DFT results

1. β-Ga2O3 (space group C2/m), Li on Ga's site next to interstitial Li, charge 0, spin 1/2, on the Ga site with 4 O at a mean 1.84 Å, about C1 symmetry, nucleus: Ga with 4 O at 1.82 to 1.87 Å, 3.26 Å from the atom with the most spin: DD-PBE0 on HSE06 geometries (remark: a lower, rearranged state exists; the sign means little, as η is near 1) e²qQ/h for ⁶⁹Ga 16.1 MHz